Computed values

compound, symmetry, method, net moment [μB per atom]
Nb2Sr2Ba2O9, C2/c, r²SCANh, 0.00
LuGdO3, R-3, DFT-PBE, 0.00
FeCuBr4, P-42c, r²SCAN+U, 0.00
ScCoSrO5, C2/c, r²SCAN+U, 0.50